Compound & Symmetry & Functional & Theoretical minimum direct band gap [eV] & lab value \\
\hline
tetragonal Zn2GeO4 & I-42m, tetragonal & HSE06 hybrid DFT & 4.005 & Zn2GeO4 (R-3): band gap = 4.68 eV \\
orthorhombic BaMgS2 & Cmcm, orthorhombic & HSE06 hybrid DFT & 3.430 & - \\